Computed values

Q: What does r²SCAN+rVV10 give for GaN(10-10) with one OH on each top Ga and one H on each top N, after adsorption of 2.0 HCl per nm² (surface unit cell of 0.99 nm²) (remark: from a provisional projection)?
A: The arithmetic mean of the Cl-Ga ICOHP over added Cl atoms bonded to 1 Ga is -6.70 eV and the ICOBI bond index of the Cl–Ga bonds, averaged over added Cl with Ga coordination number 1 is 0.83.